Calculated properties

one added water molecule (whole or as two hydroxyls) in amorphous In-Ga oxide (In:Ga = 1:2), at a site beside a void where it rests at charge 0 as two hydroxyls, with O bonded to Ga at 1.85 Å, Ga at 2.02 Å, and O bonded to Ga at 1.84 Å, Ga at 1.87 Å by DD-PBE0 (remark: a learned potential made the glass; not checked against measurements, and a related check on crystals missed; one site in one model) → energy change on splitting the molecule into two hydroxyl groups -1.42 eV
H2O/2OH defect from one additional water molecule in amorphous In-Ga-Zn-O (cation composition 5:1:3), at a site beside a void where it rests at charge 0 as two hydroxyls, with O bonded to Zn at 2.06 Å, In at 2.23 Å, In at 2.24 Å, and O bonded to Zn at 2.08 Å, In at 2.15 Å, In at 2.51 Å by HSE06 (remark: a learned potential made the glass; not checked against measurements, and a related check on crystals missed; one site in one model) → energy change on splitting the molecule into two hydroxyl groups -0.30 eV
H2O/2OH defect from one additional water molecule in amorphous In-Ga-Zn-O (cation composition 3:1:2), at a site beside a void where it rests at charge 0 as two hydroxyls, with O bonded to Zn at 1.97 Å, Zn at 2.04 Å, In at 2.34 Å, and O bonded to Zn at 1.95 Å, Zn at 2.16 Å, In at 2.28 Å by DD-PBE0 (remark: a learned potential made the glass; not checked against measurements, and a related check on crystals missed; one site in one model; includes a lasting rearrangement of the glass) → energy change on splitting the molecule into two hydroxyl groups -0.13 eV
H2O/2OH defect from one additional water molecule in amorphous In-Ga-Zn-O (cation composition 2:1:2), at a site beside a void where it rests at charge 0 as two hydroxyls, with O bonded to In at 2.19 Å, Zn at 2.24 Å, In at 2.28 Å, and O bonded to Zn at 2.07 Å, Zn at 2.15 Å, In at 2.23 Å by HSE06 (remark: a learned potential made the glass; not checked against measurements, and a related check on crystals missed; one site in one model) → energy change on splitting the molecule into two hydroxyl groups -0.07 eV
H2O/2OH defect from one additional water molecule in amorphous In-Ga-Zn-O (cation composition 4:2:3), at a site beside a void where it rests at charge 0 as two hydroxyls, with O bonded to Zn at 2.12 Å, In at 2.18 Å, In at 2.21 Å, and O bonded to In at 2.19 Å, In at 2.25 Å, In at 2.43 Å by HSE06 (remark: a learned potential made the glass; not checked against measurements, and a related check on crystals missed; one site in one model) → energy change on splitting the molecule into two hydroxyl groups -0.74 eV
one added water molecule (whole or as two hydroxyls) in amorphous In-Ga-Zn oxide (In:Ga:Zn = 1:3:6), at a site beside a void where it rests at charge 0 as two hydroxyls, with O bonded to Ga at 1.93 Å, Zn at 2.18 Å, In at 2.28 Å, and O bonded to Zn at 2.00 Å, Zn at 2.08 Å, Ga at 2.12 Å by HSE06 (remark: a learned potential made the glass; not checked against measurements, and a related check on crystals missed; one site in one model) → energy change on splitting the molecule into two hydroxyl groups -0.29 eV
single water molecule introduced into a-InGaZnO₄ (remaining whole or reacting to form two -OH groups), at a site beside a void where it rests at charge 0 as two hydroxyls, with O bonded to In at 2.15 Å, In at 2.25 Å, Ga at 2.27 Å, and O bonded to Zn at 2.05 Å, Zn at 2.12 Å, In at 2.38 Å by HSE06 (remark: a learned potential made the glass; not checked against measurements, and a related check on crystals missed; one site in one model) → energy change on splitting the molecule into two hydroxyl groups -0.18 eV
H2O/2OH defect from one additional water molecule in amorphous In-Ga-Zn-O (cation composition 10:1:1), averaged over void-adjacent sites by r2SCAN (remark: a learned potential made the glass; not checked against measurements, and a related check on crystals missed) → energy change on splitting the molecule into two hydroxyl groups -0.76 eV
one added water molecule (whole or as two hydroxyls) in amorphous In-Ga-Zn oxide (In:Ga:Zn = 1:3:2), at a site beside a void where it rests at charge 0 as two hydroxyls, with O bonded to Ga at 1.86 Å, Zn at 1.94 Å, and O bonded to Ga at 1.87 Å by HISS (remark: a learned potential made the glass; not checked against measurements, and a related check on crystals missed; one site in one model) → energy change on splitting the molecule into two hydroxyl groups -0.21 eV
one added water molecule (whole or as two hydroxyls) in amorphous In-Zn oxide (In:Zn = 2:1), at a site beside a void where it rests at charge 0 as two hydroxyls, with O bonded to Zn at 1.94 Å, In at 2.18 Å, Zn at 2.23 Å, and O bonded to Zn at 2.20 Å, In at 2.20 Å, In at 2.21 Å by HSE06 (relaxed in HSE06) (remark: a learned potential made the glass; not checked against measurements, and a related check on crystals missed; one site in one model) → energy change on splitting the molecule into two hydroxyl groups -0.44 eV
one added water molecule (whole or as two hydroxyls) in amorphous Ga-Zn oxide (Ga:Zn = 2:1), at a site beside a void where it rests at charge 0 as two hydroxyls, with O bonded to Zn at 1.98 Å, Zn at 2.31 Å, and O bonded to Ga at 1.91 Å, Zn at 1.98 Å by HSE06 (remark: a learned potential made the glass; not checked against measurements, and a related check on crystals missed; one site in one model; includes a lasting rearrangement of the glass) → energy change on splitting the molecule into two hydroxyl groups 0.02 eV
H2O/2OH defect from one additional water molecule in amorphous In-Ga-Zn-O (cation composition 1:4:1), at a site beside a void where it rests at charge 0 as two hydroxyls, with O bonded to Ga at 1.84 Å, Zn at 2.09 Å, and O bonded to In at 2.21 Å, In at 2.26 Å, In at 2.44 Å by DD-PBE0 (remark: a learned potential made the glass; not checked against measurements, and a related check on crystals missed; one site in one model) → energy change on splitting the molecule into two hydroxyl groups -0.96 eV